Computed values

Compound	Space group	Method	Result
Ni<sub>2</sub>S<sub>3</sub> (nickel(III) sulfide)	R-3c	r2SCAN meta-GGA	3d orbital population per Ni atom (occupied states) 8.5; barycentre of the filled part of the Ni 3d band referenced to the Fermi energy -2.88 eV; 3p orbital population per S atom (occupied states) 4.5; barycentre of the filled part of the S 3p band referenced to the Fermi energy -4.15 eV
VCrLaCaO<sub>6</sub>	Pc	r2SCAN+U	Pugh's ratio B/G 1.96; longitudinal acoustic velocity 7.59 km s⁻¹; sound velocity v<sub>T</sub> (shear mode) 4.18 km s⁻¹; Debye sound velocity v<sub>D</sub> 4.66 km s⁻¹; characteristic Debye temperature Θ 618 K; glass limit of κ<sub>lat</sub> 1.8 W/(m K)
SnAg<sub>4</sub>Mg	Cmmm	r2SCAN meta-GGA	unscreened plasma frequency 7.03 eV; rms Fermi velocity ⟨v_F²⟩^(1/2) 12.0 ×10⁵ m/s; resistivity–mean free path product (ρλ) 12.2 ×10⁻¹⁶ Ω m²; minimum plasma frequency 6.87 eV; largest principal plasma frequency 7.17 eV; ρλ product along the best axis 11.5 ×10⁻¹⁶ Ω m²
Sc<sub>2</sub>Ba<sub>3</sub>O<sub>5</sub>I<sub>2</sub>	I4/mmm	r2SCAN+rVV10	computed smallest direct gap including spin–orbit coupling (SOC) 3.75 eV
Y3Sc7	C2/m	r2SCAN meta-GGA	max. atomic-sphere spin moment m<sub>s</sub> 0.71 Bohr magnetons
ordered In<sub>0.5</sub>Ga<sub>0.5</sub>N	Pmc2<sub>1</sub>	r2SCAN meta-GGA	electric field gradient V<sub>zz</sub> at In -4.27 ×10²¹ V/m²; EFG asymmetry (In) 0.79; absolute value of eQV_zz/h at the indium nucleus 79.6 MHz; max. NQR freq. (In) 12.6 MHz; electric field gradient V<sub>zz</sub> at Ga -1.91 ×10²¹ V/m²; EFG asymmetry (Ga) 0.83
LiSi<sub>2</sub>B	P4<sub>2</sub>/nmc	HSE06 hybrid DFT	computed E<sub>gap</sub> 1.60 eV
Bi<sub>2</sub>Sn<sub>2</sub>Hg	C2/m	r2SCAN+rVV10	L* (CIELAB colour) 92; a* value 0.00; yellowness (b*) 2; metric chroma C*<sub>ab</sub> 2
AuNb<sub>4</sub>	Fmmm	r2SCAN meta-GGA	shear modulus μ 43.0 GPa; E-modulus 119 GPa; transverse contraction ratio 0.39; mass density 10.6 g cm⁻³; hydrostatic bulk modulus 177 GPa; universal anisotropy factor A<sub>U</sub> 0.35
C10H11N3O3	Cc	r2SCAN+rVV10	bulk modulus K 15 GPa
Bi<sub>3</sub>Y<sub>4</sub>As	Cmmm	r2SCAN+rVV10	electric field gradient V<sub>zz</sub> at As -0.81 ×10²¹ V/m²; EFG asymmetry (As) 0.88; absolute value of eQV_zz/h at the arsenic nucleus 6.12 MHz; max. NQR freq. (As) 3.43 MHz
InYTl<sub>2</sub>I<sub>6</sub>	R3	r2SCAN+rVV10	heat of formation -0.99 eV per atom